## orthorhombic ZnAlON [#26]
HSE06, on the structure from r²SCAN+rVV10, of the electrons alone, at long wavelengths results
HSE06 birefringence: 0.063
refractive index from the HSE06 hybrid functional: 1.990

## monoclinic HgTi(AsO4)2 [#12]
HSE06, on the structure from r²SCAN, of the electrons alone, at long wavelengths results
HSE06 birefringence: 0.115
refractive index from the HSE06 hybrid functional: 1.872

## monoclinic In2Te5 [#12]
HSE06, on the structure from r²SCAN+rVV10, of the electrons alone, at long wavelengths results
HSE06 birefringence: 1.108
refractive index from the HSE06 hybrid functional: 3.427